HISS predicts that Au1 Co1 In3 (P3m1, #156) has a D(E) averaged from about 0.4 eV below to about 0.4 eV above EF of 0.251 states/eV per atom. DFT-HSE06 predicts that TiNb2Ga4 (I4/mmm) has a D(E) averaged from about 0.4 eV below to about 0.4 eV above EF of 0.275 states/eV per atom. r2SCAN+SOC gives Pb on the Au site (PbAu) in Ag1 Au1 Ca2 (Fm3̄m, #225) (1 in 8) a D(E) averaged from about 0.4 eV below to about 0.4 eV above EF of 0.533 states/eV per atom. r2SCAN+rVV10 predicts that Pb substituting for Sn in VSnPt2Se8 (P2/m) (1 in 4) (remark: doubtful: the cells may differ in a second way, such as a distortion that only some of them made, so their differences needn't come from the stated change) has a D(E) averaged from about 0.4 eV below to about 0.4 eV above EF of 0.326 states/eV per atom, a DOS spin polarization near EF of 35.73 %, a total spin magnetic moment of the cell of 4.174 Bohr magnetons and a maximum spin magnetic moment on a single atom of 1.407 Bohr magnetons. optB86b-vdW predicts that a neutral Pd monovacancy (VPd) (site 1 of 2) in Ge7 Ni12 Pd2 (P6̄, #174) (42-atom cell) has a D(E) averaged from about 0.4 eV below to about 0.4 eV above EF of 0.454 states/eV per atom. DFT (LDA) gives neutral O at an interstitial site (Oᵢ) in Au14 Mg1 Mn1 (P4/mmm, #123) (32-atom cell) a D(E) averaged from about 0.4 eV below to about 0.4 eV above EF of 0.328 states/eV per atom, a DOS spin polarization near EF of -14.65 % and a maximum spin magnetic moment on a single atom of 4.018 Bohr magnetons. DFT-HSE06 gives C on the B site (CB) in B1 Ca1 Si1 (P6̄m2, #187) (8.33% C) a D(E) averaged from about 0.4 eV below to about 0.4 eV above EF of 0.251 states/eV per atom. DFT (LDA) predicts that O1 Pd1 Ti2 Zr1 (I4/mcm, #140) has a D(E) averaged from about 0.4 eV below to about 0.4 eV above EF of 0.818 states/eV per atom. DFT-PBEsol predicts that a neutral Sb-on-Al antisite (SbAl) in Al1 Sb3 Zr5 (P6₃/mcm, #193) (36-atom cell) has a D(E) averaged from about 0.4 eV below to about 0.4 eV above EF of 0.478 states/eV per atom. LDA (VWN) gives LaRh3In4 (Im-3m) a D(E) averaged from about 0.4 eV below to about 0.4 eV above EF of 1.195 states/eV per atom. r2SCAN+SOC gives a neutral N monovacancy (VN) (site 3 of 3) in C2 Hf3 N3 Zr2 (I4mm, #107) (50-atom cell) a D(E) averaged from about 0.4 eV below to about 0.4 eV above EF of 0.254 states/eV per atom. MS0 gives Sb on the Sn site (SbSn) in ζ-Cu₁₀Sn₃ (P6₃/m, #176) (1 in 6) a D(E) averaged from about 0.4 eV below to about 0.4 eV above EF of 0.234 states/eV per atom. r2SCAN+rVV10 predicts that a neutral Fe-on-Sn antisite in Hf2Fe3Sn (P63/mmc) (36-atom cell) has a D(E) averaged from about 0.4 eV below to about 0.4 eV above EF of 0.551 states/eV per atom, a DOS spin polarization near EF of -9.90 %, a total spin magnetic moment of the cell of 32.32 Bohr magnetons and a maximum spin magnetic moment on a single atom of 2.706 Bohr magnetons. DFT-HSE06 predicts that RuCu3Al4 (P4/mmm) has a D(E) averaged from about 0.4 eV below to about 0.4 eV above EF of 0.279 states/eV per atom. WC predicts that Sc2PdCu (P4/mmm) has a D(E) averaged from about 0.4 eV below to about 0.4 eV above EF of 0.794 states/eV per atom. LAK predicts that B1 C1 Ga2 Zr8 (P422, #89) has a D(E) averaged from about 0.4 eV below to about 0.4 eV above EF of 0.904 states/eV per atom. DFT-HSE06 predicts that a neutral Mo-on-Co antisite (MoCo) in Co1 Mo2 Ni1 (I4/mmm, #139) (32-atom cell) has a D(E) averaged from about 0.4 eV below to about 0.4 eV above EF of 0.518 states/eV per atom, a DOS spin polarization near EF of 10.94 % and a maximum spin magnetic moment on a single atom of 1.824 Bohr magnetons. DFT-r2SCAN predicts that a neutral Ca monovacancy (VCa) in Ca1 Co1 Ga6 (P4/mmm, #123) (32-atom cell) has a D(E) averaged from about 0.4 eV below to about 0.4 eV above EF of 0.442 states/eV per atom. LAK predicts that CsCl-type ScRu has a D(E) averaged from about 0.4 eV below to about 0.4 eV above EF of 0.829 states/eV per atom. DFT (LDA) predicts that a neutral Sb monovacancy (VSb) in ordered ZrSb₀.₅As₀.₂₅P₀.₂₅ (P3̄m1, #164) (32-atom cell) has a D(E) averaged from about 0.4 eV below to about 0.4 eV above EF of 0.421 states/eV per atom. HISS predicts that Al4 Ca5 (C2/m, #12) has a D(E) averaged from about 0.4 eV below to about 0.4 eV above EF of 0.510 states/eV per atom. DFT-PBEsol predicts that a neutral Sn-on-Ir antisite (SnIr) (4-fold site) in Ba1 Ga1 Ir2 Sn1 (P4/nmm, #129) (30-atom cell) has a D(E) averaged from about 0.4 eV below to about 0.4 eV above EF of 0.554 states/eV per atom. r2SCAN+SOC predicts that Ag on the Mg site (AgMg) in Ca1 Ir1 Mg2 (Cmcm, #63) (1 in 16) has a D(E) averaged from about 0.4 eV below to about 0.4 eV above EF of 0.418 states/eV per atom. DFT-HSE06 gives Ir1 Mo1 Ru1 W1 (Pmmm, #47) a D(E) averaged from about 0.4 eV below to about 0.4 eV above EF of 0.597 states/eV per atom. HSEsol predicts that Au1 Co1 Sn2 (P3̄m1, #164) has a D(E) averaged from about 0.4 eV below to about 0.4 eV above EF of 0.378 states/eV per atom. HISS gives neutral H at an interstitial site (Hᵢ) in AuCu3-type UAl₃ (32-atom cell) a D(E) averaged from about 0.4 eV below to about 0.4 eV above EF of 0.283 states/eV per atom, a total spin magnetic moment of the cell of 0.000 Bohr magnetons and a maximum spin magnetic moment on a single atom of 2.458 Bohr magnetons. DFT-PBEsol gives Ag1 Al3 Ti2 (R3̄m, #166) a D(E) averaged from about 0.4 eV below to about 0.4 eV above EF of 0.881 states/eV per atom and a DOS spin polarization near EF of -1.25 %. DFT-HSE06 predicts that a neutral Al-on-Ga antisite (AlGa) (next to 3 N) in Al1 As1 Ga1 N1 (Cm, #8) (36-atom cell) has a D(E) averaged from about 0.4 eV below to about 0.4 eV above EF of 0.035 states/eV per atom. DFT-PBEsol predicts that Zr on the Hf site (ZrHf) in Hf2 In1 N1 (P6₃/mmc, #194) (1 in 16) has a D(E) averaged from about 0.4 eV below to about 0.4 eV above EF of 0.346 states/eV per atom. DFT-r2SCAN gives HfIr3 (Pm-3m) a D(E) averaged from about 0.4 eV below to about 0.4 eV above EF of 0.704 states/eV per atom, a VRH shear modulus G of 169.6 GPa, a VRH-averaged elastic modulus E of 429.2 GPa, a single-crystal elastic constant C11 of 453.8 GPa, a single-crystal elastic constant C12 of 229.8 GPa and a single-crystal elastic constant C44 of 224.1 GPa. N12 gives Sc on the Ta site (ScTa) in Ta1 W3 (P4/mmm, #123) (1 in 8) a D(E) averaged from about 0.4 eV below to about 0.4 eV above EF of 0.495 states/eV per atom. BEEF-vdW gives Cd on the Pd site (CdPd) (next to 6 Ag, 4 Pd and 2 Sn) in Ag2 Pd3 Sn1 (C2/m, #12) (1 in 18) a D(E) averaged from about 0.4 eV below to about 0.4 eV above EF of 0.311 states/eV per atom.